Calculated properties

Compound & Space group & System & Functional & Remark & Result & observed \\
\hline
Mg₉Ni₆Ga₄O₂₁ & No. 2 & - & r2SCAN+U & - & volume per atom 10 Å³/atom & - \\
Tm₂GeO₅ & No. 62 & - & r2SCAN meta-GGA & - & mass per unit volume 8.17 g/cm³; E_compound − E_competing phases 11 meV per atom & - \\
ordered In₀.₇₅Al₀.₂₅N & No. 121 & - & HSE06 hybrid DFT & - & calculated minimum direct energy gap 1.51 eV; calculated E_gap with SO coupling 1.50 eV & - \\
Li₄Hg₁₆Zn₁₃Mn₂Se₃₂ & No. 35 & - & r2SCAN+rVV10 & the magnetic order is undecided & maximum on-site magnetic moment 4.23 Bohr magnetons; magnetisation μ_0M 0.00 T; magnitude of the spin polarization at the Fermi level 0.00 %; lowest energy among non-FM spin configurations, referenced to FM -4 meV per magnetic atom & - \\
YSn₂Ge (010) & No. 63 & - & r2SCAN meta-GGA & - & work function 4.7 eV & - \\
B1 MgSe & - & - & QSGW & - & smallest direct gap from quasiparticle self-consistent GW 4.75 eV & MgSe (zinc blende, F-43m): band gap = 4.05 eV (300 K) \\
Cs₁₂Ag₅BiCuV₅Te₂₄ (011) & No. 22 & - & r2SCAN+rVV10 & - & surface energy σ 0.2 J m⁻² & - \\
FeCrO(PO₄) & No. 15 & - & r2SCAN+U & - & volume per atom 11 Å³/atom & - \\
Heusler Co₂HfSn & No. 225 & - & r2SCAN meta-GGA & - & shear modulus 93 GPa; Young modulus 236 GPa & - \\
Cs2KCu44Ag6 & P-3m1 & - & DFT (PBEsol) & - & net spin moment 0.0 μB/atom & - \\
ordered MgTe₀.₅Se₀.₅ & No. 122 & Sb-for-Te substitution & the study of a defect (r2SCAN+rVV10, along one configuration coordinate) & - & room-temperature spectral width of the acceptor emission 0.38 eV; Huang–Rhys parameter S of the defect center 17.2 & - \\
ordered Mg₀.₅Zn₀.₅Te (110) & No. 122 & - & r2SCAN meta-GGA & - & surface energy σ 0.3 J m⁻² & - \\
NiGe & No. 198 & - & r2SCAN meta-GGA & - & shear modulus 39 GPa; Young modulus 109 GPa & - \\
MgGa₃SnP₅ & No. 1 & - & r2SCAN meta-GGA & - & mass per unit volume 3.82 g/cm³; E_compound − E_competing phases 23 meV per atom; cohesive energy per atom 3.50 eV atom⁻¹ & - \\
HfAl₂Si & No. 139 & - & r2SCAN meta-GGA & - & volume per atom 16 Å³/atom & - \\
Cs₃Li₂AlAs₂Te & No. 67 & - & r2SCAN+rVV10 & - & volume per atom 30 Å³/atom & - \\
Nd2MgAg2 & P4/mbm & face: (0 0 1) & a learned potential, on slabs that it relaxed and DFT didn't & - & weighted surface energy ⟨γ⟩ from the Wulff construction (slabs optimised with an ML potential, not with DFT) 1.09 J m⁻²; surface area share of the dominant form in the equilibrium morphology (slabs relaxed by ML potential, not DFT) 28 %; Wulff shape flatness (MLIP-relaxed slabs, no DFT relaxation) 1.04; elongation of the Wulff construction from slabs optimized with a machine learning interatomic potential but not with DFT 1; Wulff shape sphericity (MLIP-relaxed slabs, no DFT relaxation) 0.97; {001} contribution to the surface area of the equilibrium crystal shape (ECS), from slabs optimized with an ML potential rather than DFT 5 % & - \\
LiMgPtAl & F-43m & - & r2SCAN meta-GGA & - & formation energy -0.8 eV atom⁻¹ & - \\
K₁₅AgN₁₆O₁₆F₃₂ & No. 8 & - & r2SCANh & - & volume per atom 15 Å³/atom & - \\
Sc₅Ti₄N₆ & No. 2 & - & r2SCAN meta-GGA & - & net spin moment 0.0 μB/atom & - \\
Ba₆Sr₄Ac₂Cu₃O₆N₆ & No. 71 & - & DFT (PBEsol) & - & mass per unit volume 6.33 g/cm³; E_compound − E_competing phases 41 meV per atom; DOS(E_F) 0.36 per eV per atom & - \\
Ru3GaAs2 & Pnma & (101) surface & r2SCAN meta-GGA & on (101), next to Ru & E_a(CH₄(g) dissociative adsorption, r2SCAN) 0.23 eV; r²SCAN barrier height ΔE‡ for dissociating adsorbed CH₄ 0.54 eV; r2SCAN saddle-point energy for CH₄ dissociation 0.23 eV & - \\
KPd11Ag24 & Cm & - & r2SCAN meta-GGA & - & net spin moment 0.0 μB/atom & - \\
wurtz-stannite Cu₂FeSiS₄ (010) & - & - & the study of adsorption in HSE06+D4 (starting from r2SCAN's structures) & - & hydrogen adsorption energy E_ads at the HSE06-D4 level 1.26 eV & - \\
GeMo2O6 & P42/mnm & - & HSE06 hybrid DFT & - & calculated minimum direct energy gap 1.00 eV & - \\
KHf₂V₃O₁₂ & No. 167 & - & HSE06 hybrid DFT & - & calculated band-gap energy 4.5 eV & - \\
HgScInSnS₆ & No. 109 & - & r2SCAN+rVV10 & - & shear modulus 21 GPa; Young modulus 57 GPa & - \\
MnScTiO₄ & No. 74 & neutral vacant O site & r2SCAN meta-GGA & - & net magnetic moment of the vacancy supercell relative to the pristine supercell 0.00 Bohr magnetons & - \\
half-Heusler ThNiSn & - & - & HSE06 with spin-orbit coupling & - & HSE06+SOC band gap indirectness (E_dir − E_g) 0.08 eV & - \\
CaAs2O6 & P-31m & - & r2SCAN+rVV10 & - & formation energy -2.0 eV atom⁻¹ & - \\
ZnSCl₂ & No. 5 & gap: HSE06, wavelength: 589, thickness: 500 & r2SCAN with independent particles and HSE06's gap & - & difference in optical absorption threshold between polarizations 0.06 eV; absorption coefficient at 589 nm 0.00 per μm; theoretical maximum solar cell efficiency for a film 500 nm thick 0.0 %; ε_∞ (IPA) 3.00; V-number 26.2 & - \\
W₂Co₃Si Laves phase (11-20) & - & slab: large & r2SCAN meta-GGA & - & E_ads of H₂O (r2SCAN) -0.86 eV; E_ads of NH₃ (r2SCAN) -1.28 eV; r2SCAN adsorption energy difference (H₂O minus NH₃) 0.42 eV & - \\